Computed values

| formula | symmetry | system | functional | remark | ρ_0 [μΩ-cm] | residual electrical resistivity normalized by defect concentration [μΩ cm per % of sites] |
|---|---|---|---|---|---|---|
| Ru-Al compound Ru2Al3 | No. 139 | random substitution of ruthenium by aluminum, Ru-site fraction 8%, overall site fraction 3.0/100, no phonons, direction-averaged | PBEsol + Kubo-Greenwood | not checked against measurements; over 15% unsure, as the sampled cells differ | 101 | 34 |